Simulation summary

Ag3GeBr2F6 (C2/m) | r2SCAN meta-GGA | states at the Fermi level 0.42 per eV per atom